Calculated properties

We ran DFT (LDA) on the (001) surface of cubic calcium tin fluoride (CaSnF₆) (Fm3̄m) (8.4-Å-thick slab) and found that its ionization energy is 9.81 eV.
When the (010) surface of monoclinic magnesium copper indium telluride (MgCuInTe₃) (Cm) (6.6-Å-thick slab) is calculated with MS0, the ionization energy is 4.98 eV.
We ran HISS on a nanosheet of rhombohedral CoO₈Cl₂ (R3̄) (number of layers: 1) and found that its ionization energy is 10.35 eV.
When the (010) surface of InAl2Sb3 (Cc) (20.0 Å film) is calculated with r²SCAN+D3(BJ), the ionization energy is 4.94 eV.
When a nanosheet of monoclinic Ti₂TeSe₆ (C2/m) (3 ML) is calculated with r²SCAN+D3(BJ), the ionization energy is 5.45 eV.
We ran TM on the (001) surface of orthorhombic Sr-Mg-Sn compound SrMgSn (Pnma) (4.4-Å-thick slab) and found that its ionization energy is 2.69 eV.
When a nanosheet of monoclinic SiSSe (P2₁/c) (2 ML) is calculated with DFT (LDA), the ionization energy is 6.14 eV.
We ran DFT (LDA) on the (112̄0) surface of rhombohedral magnesium cadmium mercury telluride (MgCd₂Hg₂Te₅) (R3m) (9.2-Å-thick slab) and found that its ionization energy is 5.34 eV.
When the (010) surface of orthorhombic europous iodide (Pbca) (14.8-Å-thick slab) is calculated with DFT-PBEsol, the ionization energy is 4.18 eV.
We ran OFR2 on the (111) surface of cubic ordered Mg₂Si₀.₂₅Sn₀.₇₅ (Pm3̄m) (11.5-Å-thick slab) and found that its ionization energy is 3.42 eV.
When the (100) surface of tetragonal ordered In₀.₆Al₀.₄Sb (I4̄m2) (9.0-Å-thick slab) is calculated with rMS-RPBEl, the ionization energy is 4.57 eV.
We ran DFT-PBEsol on a nanosheet of Ag₂TeI₆ and found that its ionization energy is 5.68 eV.